MoMg₂B₅ (space group Amm2, #38), no spin | DFT-r2SCAN | shear modulus G: 90 GPa | Young's modulus E: 227 GPa
KPt2Cd4 (space group P4/mmm) | DFT-r2SCAN | shear modulus G: 14 GPa | Young's modulus E: 38 GPa
CoReW₂ (space group Cmcm, #63) | DFT-r2SCAN | shear modulus G: 86 GPa | Young's modulus E: 232 GPa
CsCl-type RhZr | DFT-PBE | shear modulus G: 24 GPa | Young's modulus E: 69 GPa